an O vacancy near the interface of amorphous Al2O3 on SnO(001), 1.5 Å into the amorphous Al2O3 from interface 2, at a site bonded to 3 Al | HSE06+D3(BJ) (remark: one site in one model; shallow levels aren't counted) | lowest-energy charge state over the entire SnO bandgap 0.00 e